Calculations on ordered Cd0.5Zn0.5O (space group Cm, no. 8) (-4.5% biaxial strain in the (001) plane) with GGA-PBE yield a volume per atom of 14 Å³/atom. Calculations on CaYAl8 (space group Cmmm, no. 65) with PET-OMat-S (machine-learned potential) yield a Voigt–Reuss–Hill shear modulus of 14.77 GPa and an E_VRH of 41.08 GPa.